La₂Ni₃AuSi₄ (space group No. 115)
functional: r²SCAN
resistivity times mean free path along worst axis: 26.2 ×10⁻¹⁶ Ω m²

Ca₂Cu₂Si₃ (space group No. 63)
functional: r²SCAN
resistivity times mean free path along worst axis: 32.1 ×10⁻¹⁶ Ω m²

Ni₉Ga₂S₂ (space group No. 119)
functional: r²SCAN
resistivity times mean free path along worst axis: 30.3 ×10⁻¹⁶ Ω m²
spin polarisation of current: 23 %

ordered Zr₀.₅Ti₂.₅Ru₂ (space group No. 123)
functional: r²SCAN
resistivity times mean free path along worst axis: 36.4 ×10⁻¹⁶ Ω m²